{"formula": "monoclinic Pb₅Se₄Te (100)", "sg": "C2/m, no. 12", "case": "12.6 Å film", "xc": "PET-OMat-S (machine-learned potential)", "surface energy [J/m2]": 0.32}
{"formula": "orthorhombic CoCuAl₂ (100)", "sg": "Pmn2₁, no. 31", "case": "6.2 Å film", "xc": "DFT-PBEsol", "surface energy [J/m2]": 1.66}